Computed values

compound  space group  method  Zn c-axis RMS displacement at 298 K [Å]  r.m.s. amplitude of thermal vibration of Zn transverse to the c-axis at T = 298 K [Å]  Ti c-axis RMS displacement at 298 K [Å]  r.m.s. amplitude of thermal vibration of Ti transverse to the c-axis at T = 298 K [Å]  S c-axis RMS displacement at 298 K [Å]  r.m.s. amplitude of thermal vibration of S transverse to the c-axis at T = 298 K [Å]
ZnTi(SO₄)₃  R3c, No. 161  r2SCAN  0.094  0.102  0.068  0.076  0.077  0.086